Simulation summary

With HSE06, we obtain for C6H16CoN10O8 (P-1) a theoretical least direct gap of 4.93 eV.
Calculations on BaMnS3 (P63/mmc) with r2SCAN yield a theoretical least direct gap of 0.22 eV.